First-principles data

Compound	Symmetry	Theory	E_form [eV atom⁻¹]
orthorhombic Nb6MoW5	Imm2	DFT-HSE06	-0.07
triclinic AlIn2GaS2Se4	P1	PET-OMat-S (machine-learned potential)	-0.64
tetragonal Cu2InGaTe4	I-42m	DFT-PBEsol	-0.22
tetragonal Sr2Au	I4/mmm	r²SCAN+SOC	-0.55